Simulation summary

## Al3 Ni2 (P-3m1), vacancy-mediated migration of vanadium, on Ni's site, paired with a vacancy of Ni
RPBE on r2SCAN geometries results
remark: not checked against measurements; an upper bound; activation energies built on it missed their lab check
in-plane migration barrier, (001) plane: 2.26 eV
upper bound on the barrier to 3D long-range migration, E_m: 3.00 eV
E_saddle,max (solute hops) − E_min (solute–vacancy pair): 1.71 eV

## Cl on O's site in a stack of amorphous HfO2 between TiN(001) electrodes, 2.4 Å from the electrode's outer plane at interface 1, at a site bonded to 2 Hf + 1 Ti, 8.6×10¹³ per cm²
r2SCAN results
remark: one site in one model
number of electrons transferred from the defect to the electrode (Bader): 0.46
shortest bond length of the Cl atom, to Hf: 2.380 angstrom
net atomic charge of Cl from Bader analysis: -0.72 e

## bare (0001) face of hexagonal-phase La2O3, etch step *OH + *OH → *O + H2O(g) (H2O forming from OH and a neighbouring OH; once the site has reacted with 2 HCl), 1.20 nm² cell
HSE06-D3(BJ)//r2SCAN+rVV10 results
remark: not checked against measurements; other bonds change too; the initial surface may have a lower form
reaction barrier height: 0.96 eV
ΔE‡_rev (adsorbed products → TS): 0.28 eV
max(E_later − E_earlier) over all pairs of states on the reaction pathway, desorption included: 1.41 eV

## AlN(10-10) with 1 ML of NH2 on Al and 1 ML of H on N (1 ML = one per top-layer atom of that element), N atom (in CH6AlN2; bonded to H, N and Al; accepting 2 H bonds from N, donating an H bond to N) of the adsorbed product of the step N-AlMe2* + N2H4 → N-AlMe(NHNH2)* + CH4 (earlier: AlMe3 monomer binds at N-H and loses Me as CH4), coverage 1.08 per nm²
r2SCAN ΔSCF on r2SCAN+rVV10 geometries results
remark: not checked against measurements; the product may have lower forms
BE(N 1s) − BE(N 1s, N bonded to 2 H and N in N2H4 gas): -3.64 eV
ΔBE_initial-state(N 1s) vs. N bonded to 2 H and N in N2H4(g): -1.32 eV
final-state contribution to the N 1s core-level shift relative to N bonded to 2 H and N in gas-phase N2H4: -2.32 eV

## Hf1 O2 (Pca21), Ti-on-Hf substitution, charge +2, spin 1, about C1 symmetry, nucleus: Hf with 7 O at 2.02 to 2.28 Å, 2.28 Å from the atom with the most spin
PBEsol on HSE06 geometries results
remark: hardly checked against measurements for such a metal; a lower, rearranged state exists; the electron may be partly the host's own; the isotropic part lacks core polarization
isotropic component of the ¹⁷⁷Hf hyperfine tensor: -5.80 MHz
dipolar ¹⁷⁷Hf hyperfine coupling constant T (A∥ = a_iso + 2T): -0.17 MHz

## N_3≡Ge configuration, Ge substituting for the dangling-bond Ga, near the interface of Si3N4 on the polar Al0.25Ga0.75N faces, 0.6 Å into the Al0.25Ga0.75N from interface 1, the metal face, (0001), of Al0.25Ga0.75N against Si3N4
HSE06 results
remark: one site in one model; this method missed its lab check
A_iso(73Ge) of the atom with the highest spin population, q = +1: -380.8 MHz

## CH3OH* dissociation to CH3O* + H* on Cl/Rh(211) with 5.6 Cl atoms/nm², 1.07 nm² cell
optB88-vdW//rev-vdW-DF2 results
remark: the same calculation in rev-vdW-DF2 missed its lab check on clean surfaces' barriers; any barrier to entering the layer is left out
transition-state energy relative to the gas-phase reactant: 0.15 eV

## the reaction Ti(N(CH3)2)2Cl2* → Ti(CH3NCH2)(N(CH3)2)Cl2* + H* on Al-terminated γ-TiAl(110) precovered with 3.7 CH3CH(CH2)CH3 per nm², 1.37 nm² cell
optB88-vdW//rev-vdW-DF2 results
remark: the same calculation in rev-vdW-DF2 missed its lab check on clean surfaces' barriers; the surface itself rearranges; the barrier may be too high, as the path starts above the reactants' lowest state; the layer rearranges into a higher form than its reference, and a lower one may exist; may include a further rebuilding of the surface
activation barrier relative to the adsorbed reactant: 1.95 eV

## reaction of MoI4 with SiH2Cl2 to form Mo(SiHCl2)I3 and HI in the gas phase
ωB97M-V//ωB97X-D3(BJ) (ωB97X-V for some structures) results
remark: not checked against measurements
transition-state enthalpy relative to the separated reactants at 298 K for the triplet pathway: 117.9 kJ/mol

## diamond cubic Si (Fd-3m), Au on Si's site next to S on Si's site, net spin 2 μB at charge +1 and 1 μB at charge 0
HSE06 results
remark: the spin is unsure; such values missed their lab check
structural relaxation energy of the q = +1 state from the atomic positions of the q = 0 state: 0.17 eV
Huang–Rhys factor in charge state +1, starting from the geometry of charge state 0: 11
effective vibrational energy ħΩ of the charge +1 state along the +1/0 configuration coordinate: 16 meV
structural relaxation energy of the q = 0 state from the atomic positions of the q = +1 state: 0.15 eV
Huang–Rhys factor in charge state 0, starting from the geometry of charge state +1: 10
effective vibrational energy ħΩ of the charge 0 state along the +1/0 configuration coordinate: 14 meV

## a-Ga2O3, O atom (neighbours Ga at 1.85 Å (which has 5 O), Ga at 1.89 Å (5 O), Ga at 1.97 Å (4 O); 2.64 Å from the defect) at interstitial H (charge -1; as H on metal; nearest metals Ga at 1.6 Å, Ga at 2.5 Å, Ga at 3.0 Å, Ga at 3.2 Å and Ga at 3.3 Å)
r2SCAN ΔSCF results
remark: not checked against measurements; a learned potential made the glass; usually not the lowest form at this charge; includes a lasting rearrangement of the glass; without the cell's charged background, about 0.2 eV higher per unit of positive charge
ΔE_B(O 1s) with respect to the pristine-film O average: -0.57 eV

## gallium zinc oxide (amorphous, 2 Ga per 1 Zn), O atom (neighbours Ga at 1.81 Å (which has 4 O), Ga at 1.87 Å (4 O), Ga at 1.92 Å (5 O)), defect-free, quenched sample 7, 1 eV broadening, energy scale calibrated to ZnO's measured peak
r2SCAN with a full core hole results
remark: not checked against measurements; a learned potential made the glass
maximum cross-section σ_max of the 1st of 4 O K-edge absorption peaks: 1.03 Mb
O K-edge XAS intensity at the top of peak 2 of 4 (as a cross section): 0.87 Mb
oxygen K-edge X-ray absorption cross section at peak 3 of 4: 0.62 Mb
absolute height of the 4th of 4 oxygen K-edge XAS peaks: 0.61 Mb